Crystal, Space group, Case, Method, Remark, Result
diamond cubic silicon, -, "Rh(Si), 1 × 10²⁰ cm⁻³ neutral defects, each with 1 unpaired spin", PBEsol (partly with r2SCAN force constants) + T-matrix and Boltzmann transport, "the same calculation in r2SCAN missed its lab check; leaves out scattering by the defect's spin or reorientation; rough, as its electronic state depends on the k-points", mean phonon-defect scattering rate from the mass change alone (1 THz) 0.27 ns⁻¹; mean phonon-defect scattering rate from the mass change alone (1.5 THz) 1.9 ns⁻¹; mean phonon-defect scattering rate from the mass change alone (2 THz) 11 ns⁻¹; mean phonon-defect scattering rate from the mass change alone (3 THz) 170 ns⁻¹; mean phonon-defect scattering rate from the mass change alone (4 THz) 54 ns⁻¹; mean phonon-defect scattering rate from the mass change alone (6 THz) 46 ns⁻¹
*RuH₂ + *H → *RuH + *H₂ on the mixed Al/Ru-terminated RuAl(110) surface, -, -, r2SCAN+rVV10//rev-vdW-DF2, this method puts whole depositions too far uphill; the energy of spin polarization is rev-vdW-DF2's; the slab's lower magnetic state isn't used, reaction energy (each species adsorbed separately) 0.29 eV
amorphous oxide of Ga and Zn in the atomic ratio 1:1, -, "Ga atom (bonded to 4 O; 1.79 Å from the defect) at an O vacancy (charge +2; the missing O was bonded to 2 Ga and 1 Zn; nearest metals Ga at 1.8 Å, Zn at 2.5 Å, Ga at 2.6 Å, Ga at 2.7 Å and Ga at 3.4 Å)", LAK on r2SCAN geometries, such values missed their lab check; a learned potential made the glass; includes a lasting rearrangement of the glass, quadrupole coupling C_Q of ⁷¹Ga 24.0 MHz
amorphous oxide of In and Ga in the atomic ratio 1:5, -, "O atom (bonded to 1 In and 2 Ga at 1.81 to 2.57 Å), undefected host, quenched structure no. 3", r2SCAN, "such values missed their lab check; a learned potential made the glass; the sign means little, as η is near 1", quadrupole coupling C_Q of ¹⁷O 4.78 MHz; field-gradient asymmetry η 0.96
zinc-blende gallium arsenide, F-43m, "N(As)-S(As) associate, charge 0, spin 1/2, about Cs symmetry, nucleus: Ga with 1 N at 2.05 Å and 3 As at 2.48 to 2.51 Å, 3.38 Å from the atom with the most spin", PBEsol on HSE06 geometries, this charge is never the stable one; probably depends on the cell's size; the isotropic part lacks core polarization, isotropic ⁶⁹Ga hyperfine coupling a 288 MHz; axial ⁶⁹Ga hyperfine coupling b (A∥ = a + 2b) 4.44 MHz
β-Si3N4(0001) with 6.0 NH2 and 6.0 NH per nm², -, "N atom (in C9H17N2Zr; bonded to 2 C and Zr; accepting an H bond from N; one of 2 alike) of the adsorbed product of the step N-H* + ZrCp(NMe2)3 → N-Zr(C5H5)(NMe2)2* + HNMe2, coverage 0.67 per nm²", HSE06 ΔSCF on r2SCAN+rVV10 geometries, not checked against measurements; the product may have lower forms, "core-level N 1s binding-energy shift (relative to N bonded to 2 C and Zr in gaseous ZrCp(NMe2)3, a mean over 3 such atoms) -0.95 eV"
the reaction Si3H8* → SiH3SiH2SiH2* + H* on Ni/Si-terminated NiSi(111) precovered with 1.3 iPr-amd per nm², -, "1.54 nm² cell, iPr-amd: N,N'-diisopropylacetamidinate", RPBE//rev-vdW-DF2, getting through the layer probably has a higher barrier; the clean surface's cell may differ in width, "energy of the transition state less that on the clean surface, both relative to the gas 0.60 eV"
"water molecule added to amorphous gallium–zinc oxide (Ga:Zn = 5:1), either intact or as two hydroxyl groups", -, averaged over sites bordering voids, DD-PBE0, "a learned potential made the glass; not checked against measurements, and a related check on crystals missed", energy as two hydroxyls less that as the whole molecule -0.01 eV
wurtzite GaN, P63mc, "As on N's site next to P on N's site, in its lowest form at each charge", DD-r2SCAN, not checked against measurements, "relaxation volume (charge 0) 31.3 Å³; slope of the formation energy with tensile biaxial strain in the (001) plane (charge 0) -589 meV/%; slope of the formation energy with tensile strain under uniaxial stress along [100] (charge 0, minimum over orientations) -202 meV/%; slope of the formation energy with tensile strain under uniaxial stress along [100] (charge 0, maximum over orientations) -191 meV/%"
quartz (silica), P3₂21, "Mg(Si)-Liᵢ associate, spin-polarized, total moment 2 μB at charge state +1 and 1 μB at charge state 0", r2SCAN, the spin is unsure, mass-weighted displacement ΔQ between the charge states (+1/0) 1.32 amu^½ Å; largest displacement of an atom between the charge states (+1/0) 0.09 Å
Si dangling bond backed by two O and one Si near the SiO₂/Si(110) interface, -, "1.4 Å into the amorphous SiO2 from interface 1, total charge 0, reaction: Si-Cl + H2O → Si-OH + HCl", HISS + transition-state theory with a kT/h prefactor, one path at one site in one model; a higher saddle may be missing; not checked against measurements, log10 of the zero-point-corrected forward rate per second (at 125 °C) -2.4; log10 of the zero-point-corrected forward rate per second (at 400 °C) 4.1; log10 of the zero-point-corrected reverse rate per second (at 125 °C) -3.8; log10 of the zero-point-corrected reverse rate per second (at 400 °C) 3.2
SiHCl₃ + In(CH₃)₃ → SiCl₃CH₃ + InH(CH₃)₂ (gas-phase ligand exchange), -, -, CCSD(T)//ωB97X-D3(BJ), "not checked against measurements; its basis overbinds saddles with such heavy atoms, so the barrier is probably too low", "activation enthalpy at 298 K (from separated reactants, singlet path) 86.1 kJ/mol"